First-principles data

Q: What does DFT-PBEsol give for zinc-blende BeSe [F-43m] (-2% biaxial strain in the (111) plane)?
A: The volume is 16.4 Å³ per atom.

Q: What does BEEF-vdW give for BaSrTi2O6 [R3m]?
A: The volume is 13.0 Å³ per atom.